First-principles data

Sc₅InN₆ (#65), point defect Ge_N (site 3 of 4), 1 in 12 / PBE (remark: doubtful) / net magnetic moment of the simulation cell (spin only) 0.334 μ_B / highest spin magnetic moment among all atomic sites 0.086 μ_B
Ga₄AlAs₅ (#44), point defect V_As⁰ (next to 2 Al and 2 Ga), 30-atom cell / PBEsol (remark: doubtful) / net magnetic moment of the simulation cell (spin only) 0.323 μ_B / highest spin magnetic moment among all atomic sites 0.026 μ_B
GaAs (P3m1), neutral Ga vacancy, 36-atom cell / WC (remark: doubtful) / net magnetic moment of the simulation cell (spin only) 0.200 μ_B / highest spin magnetic moment among all atomic sites 0.044 μ_B
beta-NaFeO2-type MgSiN₂, point defect V_Mg⁰, 32-atom cell / LAK / net magnetic moment of the simulation cell (spin only) 2 μ_B / highest spin magnetic moment among all atomic sites 0.500 μ_B